DFT results

[PET-OMat-S (machine-learned potential)] LaAgSb [P63/mmc]: bulk modulus K = 52 GPa
[PBEsol+DMFT] Cr5Ir [P4/mmm]: largest long-lived d-shell local moment in the paramagnetic state = 0.985 μ_B, maximum instantaneous local moment of a d shell = 2.304 μ_B, ratio of the quasiparticle effective mass to the band mass = 1.681
[r²SCAN] trigonal CsTlMg2Sb2 [P-3m1]: min. optical phonon freq. at Γ (imag. as negative) = 43.19 cm⁻¹
[rMS-RPBEl] trigonal PbSi9C2 [P3m1] (remark: doubtful: it includes the strain energy of another functional's geometry): formation enthalpy = 0.72 eV per atom
[GW (G0W0@PBE)] CuAu-ordered GaP0.5As0.5: computed Eg (direct) = 1.662 eV [measured: GaP0.5As0.5 (alloy, F-43m): smallest direct gap = 2.04 eV (polycrystal, 1e+17 carriers per cm³, 300 K, electroreflectance)]
[PET-OMat-S (machine-learned potential)] orthorhombic LiMgLa2Co2Si4 [C222]: formation enthalpy = -0.49 eV per atom
[PBEsol] TiV5Cr2 [I4/mmm], on the lattice of TiV5W2: average DOS within approximately ±0.2 eV of the Fermi level = 1.707 states/eV per atom, max. atomic spin moment ms = 0.000 μ_B
[PBEsol+DMFT] trigonal Ba2NiCu3Si2 [P3m1]: largest long-lived d-shell local moment in the paramagnetic state = 0.059 μ_B, maximum instantaneous local moment of a d shell = 0.926 μ_B, ratio of the quasiparticle effective mass to the band mass = 1.086
[vdW-DF-cx] tetragonal AuAl3In2Se8 [P-4]: CBM effective mass = 0.15 m_0
[MACE-MPA-0 (machine-learned potential)] famatinite-type Cu3AsSe4, applied [100]–[001] shear of +5.4%: strain energy = 3.997 meV/atom, tangential stress = 1.050 GPa
[r²SCAN] orthorhombic BaSrAl4S8 [C222], ε_biax = +2% in the (100) plane: computed energy gap = 4.24 eV
[r²SCAN] NiAs-type titanium monotelluride [P6_3/mmc], under 4.5 GPa pressure: computed energy gap = 0.00 eV
[PBEsol] rhombohedral Li2Cd2PSb [R3m]: bulk modulus K = 50 GPa
[PET-OMat-S (machine-learned potential)] triclinic GaVSe4 [P-1]: transverse acoustic velocity vT in polycrystalline form = 2.011 km/s, θD from elastic constants = 240.6 K
[MACE-MPA-0 (machine-learned potential)] cubic PtCo2 [Fd-3m]: arithmetic mean of the Voigt and Reuss shear moduli = 73.29 GPa, VRH-averaged elastic modulus E = 198.3 GPa, stiffness matrix element C11 = 303.4 GPa, stiffness matrix element C12 = 186.2 GPa, stiffness matrix element C44 = 85.10 GPa, VRH Poisson's ratio = 0.353
[LDA] Ni2CuSn [Fm-3m], -3% biaxial strain in the (111) plane, other dimensions held: computed energy gap = 0.00 eV